* ZrPtAg in #107, lattice fixed to that of TiPtAg: MACE-MPA-0 (machine-learned potential) (remark: without LO-TO splitting) highest-frequency Γ mode without LO–TO splitting 231 cm⁻¹
* VNb in #227: BEEF-vdW (remark: without LO-TO splitting) highest-frequency Γ mode without LO–TO splitting 234 cm⁻¹
* CdPb3Sn2S6 in Pm: SevenNet-0 (machine-learned potential) (remark: without LO-TO splitting) highest-frequency Γ mode without LO–TO splitting 226 cm⁻¹
* Fe3Ge in #223: SevenNet-l3i5 (machine-learned potential) (remark: without LO-TO splitting) highest-frequency Γ mode without LO–TO splitting 310 cm⁻¹
* Au2HgSiS2Se2 in #42, lattice fixed to that of Ag2HgSiS2Se2: PET-MAD-S 1.6+D3(BJ) (machine-learned potential) (remark: without LO-TO splitting) highest-frequency Γ mode without LO–TO splitting 438 cm⁻¹
* Pd2In in #227: MACE-MPA-0 (machine-learned potential) (remark: without LO-TO splitting) highest-frequency Γ mode without LO–TO splitting 264 cm⁻¹
* Sn7Si in R3m, +1.5% biaxial strain in the (11-20) plane: DFT (r2SCAN) (remark: without LO-TO splitting) highest-frequency Γ mode without LO–TO splitting 315 cm⁻¹
* Al4N3P in P3m1, at 3 GPa: PET-OMAD-S (machine-learned potential) (remark: without LO-TO splitting) highest-frequency Γ mode without LO–TO splitting 768 cm⁻¹
* CaSb2O6 in #12: DFT (PBEsol) (remark: without LO-TO splitting) highest-frequency Γ mode without LO–TO splitting 757 cm⁻¹
* BaPt4Cd in #216, +1% equibiaxial strain in (001): PET-MAD-S 1.6 (machine-learned potential) (remark: without LO-TO splitting) highest-frequency Γ mode without LO–TO splitting 191 cm⁻¹
* ZrAuCl6 in P-1: r²SCAN+D3(BJ) (remark: without LO-TO splitting) highest-frequency Γ mode without LO–TO splitting 344 cm⁻¹
* TiHfCAs in #187: DFT (PBEsol) (remark: without LO-TO splitting) highest-frequency Γ mode without LO–TO splitting 567 cm⁻¹